When ThCu2Sn2 (P4/nmm) is calculated with DFT-r2SCAN, the theoretical band-gap energy (incl. SOC) is 0.00 eV.